Calculations on the reaction MeSH → SMe* + H* (by S-H scission; MeSH = methanethiol) on amorphous HfO2 with 6.7 OH per nm² (1.19 nm² cell) with r²SCAN+rVV10 (remark: one patch of a glass that a learned potential made; other bonds change too) yield an atoms-in-molecules (AIM) charge of the reacting Hf atom at the transition state of 2.67 e, an atoms-in-molecules (AIM) charge of the reacting O atom at the transition state of -1.27 e, an atoms-in-molecules (AIM) charge of the reacting S atom at the transition state of -0.46 e and an atoms-in-molecules (AIM) charge of the reacting H atom at the transition state of 0.42 e. Calculations on the recoil ejection of F from the surface of F-modified Si(100) (1.7 F atoms/nm² added to the clean p(2×2) buckled-dimer surface) (topmost F, bonded to 1 surface Si atom, initial velocity along the outward normal, 1.18 nm² supercell, T = 0 K) with r²SCAN molecular dynamics (remark: not checked against measurements) yield an outward kinetic energy of escaped fluorine (estimated, 6.785 eV recoil) of 0.16 eV and an outward kinetic energy of escaped fluorine (estimated, 8.339 eV recoil) of 2.01 eV. With transition-state theory on optB88-vdW//r²SCAN+rVV10, we obtain for the reaction [C6H17N2Si]* + Hf(NMe2)4 → NMe2* + [C6H17N2Si]Hf(NMe2)3* (Hf(NMe2)4 = tetrakis(dimethylamido)hafnium) at a full inhibitor layer of bis(dimethylamino)dimethylsilane (bound by SiMe2(NMe2)2 → SiC6H17N2* + ½ H2; 1.9 per nm²) on clean ruthenium (0001) surface (surface cell area 1.57 nm², p = 10 Pa) (remark: not checked against measurements; from a constrained structure, not a true saddle; the final products' energy is unknown; with estimated vibrations) a log10(net TOF / s⁻¹) at 150 °C, without competing reactions of -27.1, a log10(net TOF / s⁻¹) at 250 °C, without competing reactions of -23.2 and a log10(net TOF / s⁻¹) at 350 °C, without competing reactions of -20.5. With r²SCAN+rVV10, we obtain for a full inhibitor layer of isopropanol (bound by iPrOH → C3H7O* + ½ H2) on clean molybdenum (110) surface (inhibitor coverage 3.9 nm⁻² (molecules), 1.54 nm² cell) (remark: the full layer's count is a toss-up) a surface work function of 2.60 eV. With r²SCAN+rVV10, we obtain for SiMe3(OMe) adsorbed on α-cristobalite SiO2(101) with 2.4 OSiMe3 and 2.4 OH per nm² (adsorbed without dissociation, 0.61/nm²) (remark: not checked against measurements; distant slab atoms move, so it may depend on the cell's size; one of several forms of this termination) a ΔE_ads (negative means binding) of -0.61 eV. Calculations on the reaction Co(tmeda)Cl2(g) + 4 SiH3Cl(g) → CoSi2(s) + tmeda(g) + 2 SiHCl3(g) + 5 H2(g) (tmeda: tetramethylethylenediamine) with ωB97M(2) with measured sublimation enthalpies and rev-vdW-DF2's formation energy of the solid (remark: the same calculation in ωB97M-V missed its lab check) yield a ΔH_rxn(298 K) of -2.03 eV. Calculations on an unsupported (01-12) slab of corundum-type α-Al2O3 (space group R-3c) containing 8 cation layers (indexed on a 4.8 × 4.8 × 13.0 Å cell, 2×2 cell, bare, doped with 1 Y for Al per 97 Å² cell, dopants in the middle layers) with LDA on r²SCAN+rVV10 geometries (remark: not checked against measurements) yield a solution energy (taking up bixbyite Y2O3 and giving off corundum) of 2.169 eV per Y and an absolute difference in vacuum-level step between the doped and undoped films of 0.19 eV. Calculations on Si-O bond breaking by H2O in the water-solvated Si(OH)2F-OSiH3 cluster model of SiO2 (associative pathway in pure water, 3 extra explicit H2O) with ωB97M-V/SMD//B3LYP-D4 (remark: this method missed its lab check) yield a free energy of activation ΔG_act (25 °C, max. rise from reactants or any prior minimum) of 51.7 kJ/mol and a log10 of the per-bond transition state theory rate in s⁻¹ at 25 °C in pure H2O of 3.7. Calculations on the elementary step Ta(NH3)I* → Ta(NH2)I* + H* on the N-terminated (10-11) surface of ε-phase TaN with r²SCAN+rVV10//rev-vdW-DF2 (remark: this method puts whole depositions too far uphill) yield a Δ_rE for separately adsorbed species of -1.57 eV. Calculations on Ni(CH2CHCH2)(CH2CHCH) adsorbed at the Ni-terminated (100) face of δ-Ni2Si, with axes b < a < c with rev-vdW-DF2 yield a d_min(Ni–Si), adsorbate Ni to surface Si of 2.27 angstrom, a shortest Ni(adsorbate)–Ni(surface) bond length of 2.50 angstrom, a d_min(C–Ni), adsorbate C to surface Ni of 1.99 angstrom, a d_min(C–Si), adsorbate C to surface Si of 2.11 angstrom, a d_max(Ni-C) within the adsorbate of 2.02 angstrom and a longest C–C bond in the adsorbed species of 1.49 angstrom. Calculations on an O atom (bonded to 2 Ga and 2 Zn; 3.19 Å from the defect) at an O vacancy (charge 0; the missing O was bonded to 1 In, 1 Ga and 2 Zn; nearest metals Ga at 1.6 Å, Zn at 1.7 Å, In at 2.4 Å, Zn at 2.6 Å and Zn at 3.3 Å) in amorphous 1:1:4 indium-gallium-zinc oxide with r²SCAN (remark: such values missed their lab check; a learned potential made the glass) yield a NQCC C_Q for ¹⁷O of -2.06 MHz and a quadrupole asymmetry parameter η of 0.78. Calculations on the gas-phase dissociative ionization e⁻ + EtCHO → CH2CHO⁺ (rearranged) + CH3 + 2 e⁻ (parent molecule: propanal) with B2GP-PLYP-D3(BJ)//ωB97X-D3(BJ) (remark: this method's mean absolute error is over its lab check's limit) yield a 0 K thermochemical limit for the reaction of 12.57 eV.